According to r2SCAN meta-GGA, a Ga atom (bonded to 4 O; 3.72 Å from the defect) at interstitial H (charge -1; as H on metal; nearest metals Zn at 1.8 Å, In at 1.9 Å, Ga at 2.6 Å, Zn at 2.7 Å and Ga at 3.4 Å) in amorphous InGaZnO4 with a low mass density of 5.53 g cm⁻³ (remark: such values missed their lab check; a learned potential made the glass; usually not the lowest form at this charge) has a nuclear quadrupole coupling constant C_Q of ⁷¹Ga of 14.8 MHz and an EFG asymmetry parameter η of 0.42.